Simulation summary

Task: estimate the DD-r2SCAN result for a missing O atom next to an Al atom occupying a Ga lattice site in InGaZnO4 (P2/m) (cation-ordered structure, O site coordinated by 2 Ga + 2 Zn, average distance 1.99 Å, total magnetic moment 1 μB for q = +1 and 0 μB for q = 0, metastable configuration for q = +1) (remark: one charge is never the lowest (negative U); the pair isn't bound at some charges; such values missed their lab check).
Answer: relaxation energy (charge +1, from the geometry of charge 0) 1.37 eV, Huang Rhys factor (charge +1, from the geometry of charge 0) 63, effective phonon energy (charge +1, along the +1/0 configuration coordinate) 19 meV, relaxation energy (charge 0, from the geometry of charge +1) 1.16 eV, Huang Rhys factor (charge 0, from the geometry of charge +1) 47 and effective phonon energy (charge 0, along the +1/0 configuration coordinate) 21 meV